LiCr2F6 (#15) / r²SCAN / density 3.78 g/cm³ / energy above competing phases 17 meV/atom / cohesive energy 4.53 eV/atom
AgBrCl (#12) / HSEsol / calculated least direct gap 2.50 eV / density 5.03 g/cm³ / energy above competing phases 16 meV/atom